DFT results

Crystal	Space group	System	Theory	Remark	Result	experiment
triclinic C6H5FN2	P-1	at p = 3 GPa	LDA	-	calculated minimum vertical band gap 3.332 eV	-
monoclinic CrBi4Te7	C2/m	-	MS-B86bl	-	calculated band-gap energy 0.0 eV	-
rock-salt SnS	Fm-3m	-	mBEEF	-	ΔEf -0.3 eV atom⁻¹	SnS (Pnma): formation enthalpy = -100 kJ/mol (298 K)
trigonal Ca3Sc3Sn2TaO14	P321	-	SevenNet-l3i5 (machine-learned potential)	-	average volume per atom 14 Å^3/atom	-
CuH	P63mc	-1.2% biaxial strain in the (0001) plane	PBEsol	-	me* 0.46 m0	-
rhombohedral Rb2MoWCl12	R-3m	-	r2SCAN	-	average volume per atom 28 Å^3/atom	-
trigonal GaAl2Sb3	P3m1	-	WC	-	ΔEf -0.1 eV atom⁻¹	-
orthorhombic La4ZnAg5	Amm2	-	PET-MAD-S 1.6 (machine-learned potential)	-	lowest optical phonon frequency at Γ (imaginary shown as negative) 33.33 cm⁻¹	-
cubic RuPtAgAl	F-43m	-	MACE-MPA-0 (machine-learned potential)	-	average volume per atom 15 Å^3/atom	-
Ni2Cu4Al	R3m	-2.4% biaxial strain in the (0001) plane	PBEsol	-	a 2.499 Å; unit-cell parameter c 43.01 Å; mass density 8.535 g/cc; average nearest-neighbor distance 2.474 Å; shortest Al–neighbor distance in the first coordination shell 2.434 Å; longest Al–neighbour distance in the first coordination sphere 2.571 Å	-
1T-platinum disulfide	P-3m1	-	BEEF-vdW	doubtful: it relaxed to a cell whose proportions differ from the given one's by over 8%	ΔEf -0.4 eV atom⁻¹	formation enthalpy = -26.4 kcal/mol (298 K)
orthorhombic PtCo4Ni3	Pmm2	-	HISS	doubtful: the cells may be in different spin or electronic states, so their differences needn't come from the stated change	average DOS within approximately ±0.2 eV of the Fermi level 0.274 states/eV per atom; spin polarization near EF -23.18 %; largest local magnetic moment (spin contribution) 2.291 μB	-